Simulation summary

r2SCAN+rVV10 gives MoCl5 adsorbed on a full inhibitor layer of butyltrihydroxysilane (bound by Si(nBu)(OH)3 → SiC4H11O3* + ½ H2; 5.4 per nm²) on pristine W(110) (1.48 nm² of surface per supercell) (remark: the adsorbed precursor is ionized, so this holds only at about one per cell) a d(Cl_mol···H_inh), shortest of 2.66 Å, a vertical position of the precursor's Mo atom relative to the topmost non-hydrogen atom of the unperturbed layer, positive above of 1.9 Å and a Bader net charge of the adsorbate of -0.71 e.

r2SCAN+rVV10 predicts that MoCl5 adsorbed on a full inhibitor layer of pyridine (bound by pyridine → C5H4N* + ½ H2; 4.6 per nm²) on bare Mo(110) (1.54 nm² cell) (remark: the adsorbed precursor is ionized, so this holds only at about one per cell) has a d(Cl_mol···H_inh), shortest of 2.54 Å, a vertical position of the precursor's Mo atom relative to the topmost non-hydrogen atom of the unperturbed layer, positive above of 2.6 Å and a Bader net charge of the adsorbate of -0.90 e.